Calculated properties

Sc2C2IBr, freestanding sheet, on the lattice of Y2C2IBr; GGA-PBE (remark: doubtful); vacuum work function: 4.92 eV